a-InGaZnO₄ (cooling rate 270 K/ps), nearest metal to an H on metal at an O vacancy holding one H (charge -1; with two electrons trapped on metals) / r2SCAN (remark: such values missed their lab check; a learned potential made the glass; most sites may ionize in a larger cell; most sites include a lasting rearrangement of the glass; most sites are probably less stable than at charge +1) / magnitude of the ⁶⁷Zn quadrupole coupling constant C_Q, averaged over 7 sites where the metal is Zn: 25.3 MHz / unsigned ⁶⁷Zn QCC (C_Q), min. over 7 Zn sites: 16.8 MHz / maximum magnitude of the ⁶⁷Zn quadrupolar coupling constant C_Q over 7 sites where that atom is Zn: 43.6 MHz / ⁶⁷Zn NQCC (C_Q) magnitude scatter (1σ, N = 7 Zn sites): 10.0 MHz
amorphous indium gallium zinc oxide with an atomic ratio of In:Ga:Zn = 3:1:2, metal atom (of those within 4 Å) whose 1s level changes most at interstitial H (charge +1) / LAK on r2SCAN geometries (remark: such values missed their lab check; a learned potential made the glass; some sites include a lasting rearrangement of the glass) / magnitude of the ⁶⁷Zn quadrupole coupling constant C_Q, averaged over 6 sites where the metal is Zn: 24.7 MHz / unsigned ⁶⁷Zn QCC (C_Q), min. over 6 Zn sites: 20.1 MHz / maximum magnitude of the ⁶⁷Zn quadrupolar coupling constant C_Q over 6 sites where that atom is Zn: 28.1 MHz / ⁶⁷Zn NQCC (C_Q) magnitude scatter (1σ, N = 6 Zn sites): 3.7 MHz
amorphous ternary oxide containing indium and zinc in a mole ratio of 1 to 5, metal with a share of the trapped electrons at an O vacancy holding one H (charge -1; with two electrons trapped on metals) / LAK on r2SCAN geometries (remark: such values missed their lab check; a learned potential made the glass; most sites may ionize in a larger cell; most sites are probably less stable than at charge +1) / magnitude of the ⁶⁷Zn quadrupole coupling constant C_Q, averaged over 6 sites where the metal is Zn: 29.4 MHz / unsigned ⁶⁷Zn QCC (C_Q), min. over 6 Zn sites: 15.0 MHz / maximum magnitude of the ⁶⁷Zn quadrupolar coupling constant C_Q over 6 sites where that atom is Zn: 39.8 MHz / ⁶⁷Zn NQCC (C_Q) magnitude scatter (1σ, N = 6 Zn sites): 9.0 MHz
amorphous In-Ga-Zn oxide (In:Ga:Zn = 2:1:1), metal atom (of those within 4 Å) whose 1s level changes most at interstitial H (charge +1) / HSE06 on r2SCAN geometries (remark: such values missed their lab check; a learned potential made the glass; some sites aren't minima in HSE06; some sites include a lasting rearrangement of the glass) / magnitude of the ⁶⁷Zn quadrupole coupling constant C_Q, averaged over 6 sites where the metal is Zn: 32.3 MHz / unsigned ⁶⁷Zn QCC (C_Q), min. over 6 Zn sites: 9.1 MHz / maximum magnitude of the ⁶⁷Zn quadrupolar coupling constant C_Q over 6 sites where that atom is Zn: 52.0 MHz / ⁶⁷Zn NQCC (C_Q) magnitude scatter (1σ, N = 6 Zn sites): 19.0 MHz